AlTi2O5 in Cmcm, orthorhombic by PBEsol+DMFT at 600 K, paramagnetic -> DMFT mass renormalization 1.73, γ_DMFT per f.u. 17.7 mJ/(mol K²), largest instantaneous local magnetic moment along one axis from DMFT 1.25 Bohr magnetons, largest persistent on-site moment along one axis in the paramagnetic DMFT solution 0.32 Bohr magnetons, calculated energy gap of the paramagnetic state from dynamical mean-field theory 0.0 eV
Sr2Sn in Pnma by a photovoltaic cell's simulation (drift-diffusion, with HSE06's gap and AMSET on r2SCAN's bands) -> ηPV (638 nm laser illumination) 6.71 %, fill factor under 638 nm laser illumination 57 %, short-circuit current per unit incident power under 638 nm laser illumination 514 mA/W, open-circuit photovoltage under laser excitation at 638 nm 0.23 V